Computed values

Formula  Symmetry  Case  Method  Remark  Result
Tl2HfTe3  P21/m  (001) surface  r²SCAN  -  surface energy 0.11 J/m²
Li2ZrN2  P-3m1  -  r²SCAN  -  volume 10.1 Å³ per atom
MgTeO4  P21/c, No. 14  -  HSE06+D3  -  volume 10.8 Å³ per atom
Ba3GeO5(112) slab  I4/mcm, No. 140  -  r²SCAN  -  surface energy 0.77 J/m²
Bi2NiO6  P42/mnm  -  r2SCAN+U+rVV10  -  density 8.47 g/cm³; energy above competing phases 17 meV/atom
Er2Zr3Sn4(11-3) slab  P21/c, No. 14  -  r²SCAN  -  surface energy 1.38 J/m²
AgCuHgSiSe4  I-4, No. 82  -  r2SCAN+rVV10  -  volume 23.7 Å³ per atom
TlDySe2  R-3m  -  HSE  4f levels left out  calculated least direct gap 2.54 eV; calculated band gap with spin-orbit coupling 1.65 eV